Calculated properties

* tetragonal TiWB₂ [I4₁md]: DFT-r2SCAN mass density 10.27 g/cm³, ΔE vs. competing phases 29 meV/atom, cohesive energy of the solid 7.07 eV per atom, N(EF) 0.21 per eV per atom
* trigonal RaBa₃Ta₂O₉ [P3̄m1]: DFT-r2SCAN mass density 7.29 g/cm³, ΔE vs. competing phases 41 meV/atom, cohesive energy of the solid 6.44 eV per atom